HfPd5 [Cmmm]
functional: r²SCAN
elastic constant C11: 251 GPa
elastic constant C12: 156 GPa
elastic constant C13: 146 GPa
elastic constant C22: 249 GPa
elastic constant C23: 152 GPa
elastic constant C33: 254 GPa

Tl3Pm2TmSe6 [C2/m]
functional: r²SCAN+rVV10
Tm–Se nearest-neighbor distance: 2.83 Å
Pm–Se nearest-neighbor distance: 2.93 Å
Tl–Se nearest-neighbor distance: 3.27 Å

Nb3WMo8 [Immm]
functional: r²SCAN
perceptual lightness L*: 80
CIE 1976 a* coordinate: 2
CIELAB b* (+ yellow, − blue): -2
C* value in CIELAB color space: 3

Cs2VCl4 [I4/mmm]
functional: r²SCAN+U+rVV10
electron eff. mass (ab plane): 1.1 m_0

Ca2AgAu7 [P-4m2]
functional: r²SCAN
⟨q_Bader⟩(Ca): 1.49 e
⟨q_Bader⟩(Ag): 0.17 e
⟨q_Bader⟩(Au): -0.45 e

Sr2CuWO6 [I4/mmm]
functional: HSE
calculated band gap: 2.8 eV

SrBiPtO6 [P312]
functional: r²SCAN
cell volume per atom: 15 Å³/atom

Ba2Sr2Bi2S [I4/mmm]
functional: r²SCAN+rVV10
bulk modulus B: 34 GPa

CuMg4O5 [C2/m]
functional: r²SCAN
energy separation to the next valence band of the same spin: 0.06 eV

C30H30N4O8 [P-1]
functional: r²SCAN+rVV10
cell volume per atom: 9 Å³/atom

ordered Mg1.5Zn0.5In [Ibam]
functional: r²SCAN
In quadrupolar coupling constant C_Q (absolute value): 131 MHz
In NQR frequency ν_NQR (highest line): 21.8 MHz

YNi6Ge4 [P-6m2]
functional: r²SCAN
product of resistivity and electron mean free path along the least favourable axis: 21.6 ×10⁻¹⁶ Ω m²

CuSiP2 [I-42d]
functional: r²SCAN
ρ: 3.60 g cm⁻³

Ce2SnS5 [Pbam]
functional: r²SCAN
net spin moment: 0.2 μ_B/atom

SrRuZnP [P4/nmm]
functional: r²SCAN
Ru–P nearest-neighbor distance: 2.32 Å
first-neighbor distance r(Zn–Zn): 2.81 Å
Sr–P nearest-neighbor distance: 3.21 Å

LuV2O6 [P-1]
functional: r²SCAN+U
shear elastic modulus: 67.7 GPa
Young's modulus: 168 GPa
Poisson's ratio σ: 0.25
ρ: 5.89 g cm⁻³
incompressibility K: 105 GPa
A^U: 0.67

Sr3FeTa2O9 [C2/m]
functional: r²SCAN+U
mean atoms-in-molecules (AIM) basin volume for Sr: 16.5 Å3
mean atoms-in-molecules (AIM) basin volume for Fe: 8.7 Å3
mean atoms-in-molecules (AIM) basin volume for Ta: 8.8 Å3
mean atoms-in-molecules (AIM) basin volume for O: 13.4 Å3

SrMgAuZn2 [Imm2]
functional: r²SCAN
imaginary part of the dielectric constant due to interband transitions at 3 eV: 6.2
imaginary part of the dielectric constant due to interband transitions at 5 eV: 3.8

FePdCu [P2_1/m]
functional: r²SCAN
Cu-site V_zz: -0.79 ×10²¹ V/m²
copper electric field gradient (EFG) asymmetry parameter: 0.65
Cu quadrupolar coupling constant C_Q (absolute value): 4.21 MHz
Cu NQR frequency ν_NQR (highest line): 2.25 MHz

HgNp(PO4)2 [C2/m]
functional: r²SCAN+U
distance to the convex hull: 0.0 meV/atom
ρ: 5.54 g cm⁻³

YPoBr [Pmmn]
functional: r²SCAN+rVV10
hole density-of-states effective mass: 0.80 m_0
N_V (300 K): 1.8e+19 cm⁻³
VB1–VB2 splitting: 0.73 eV

NiRuAs4 [P2/m]
functional: r²SCAN
Ni-site V_zz: 2.04 ×10²¹ V/m²
nickel electric field gradient (EFG) asymmetry parameter: 0.03
Ni quadrupolar coupling constant C_Q (absolute value): 8.01 MHz
Ni NQR frequency ν_NQR (highest line): 4.00 MHz
Ru-site V_zz: 13.4 ×10²¹ V/m²
ruthenium electric field gradient (EFG) asymmetry parameter: 0.67

LiNpMo2O8 [C2]
functional: r²SCAN
calculated band gap: 0.7 eV

C9H10O3 [P2_1]
functional: r²SCAN+rVV10
rate of change of the band gap with pressure: -132 meV/GPa
calculated derivative of the band gap with respect to ln V: 1.59 eV
calculated derivative of the smallest direct gap with respect to ln V: 1.46 eV
incompressibility K: 12.1 GPa